| Crystal | Theory | Remark | Peak energy of the proposed reaction pathway with respect to the adsorbed reactant [eV] |
|---|---|---|---|
| BHI* → BH* + I* on Mo(110) | r2SCAN+rVV10//rev-vdW-DF2 | the same calculation in rev-vdW-DF2 missed its lab check; no saddle, as the path falls straight to the products; the top lies below the separated reactants or products | -0.01 |